DFT results

- LaNi2Si2 (I4/mmm, No. 139): rSCAN theoretical band gap 0.00 eV